Computed values

Crystal & Symmetry & Method & Result \\
\hline
C15H13NO2 & P-1 & r²SCAN+rVV10 & electron effective mass along an axis tilted 15 degrees from [011] 3.9 m0; effective mass of electrons at an angle of 6° to the normal of the (100) plane 5.0 m0; electron effective mass along an axis tilted 13 degrees from [01−1] 12 m0 \\
C8H8Cl2CuNO2 & P-1 & r²SCAN+rVV10 & electron effective mass along an axis tilted 14 degrees from [01−1] 2.9 m0; m_e* at 10° from a 6.0 m0 \\